First-principles data

When C12H12Br12 (P-1, #2) is calculated with SevenNet-l3i5 (machine-learned potential) (remark: doubtful: it includes the strain energy of another functional's geometry), the energy of formation is 0.0 eV per atom.